First-principles data

bixbyite In2O3 [Ia-3], W on In's site next to interstitial O, charge +3, C1 symmetry
functional: r2SCAN
oxygen–oxygen bond distance in the defect centre: 1.462 angstrom
net μ_spin: 0 Bohr magnetons

sapphire (alumina), Y_{Al}-Oᵢ, charge state 0, C1 symmetry
functional: r2SCAN
oxygen–oxygen bond distance in the defect centre: 1.421 angstrom
net μ_spin: 0 Bohr magnetons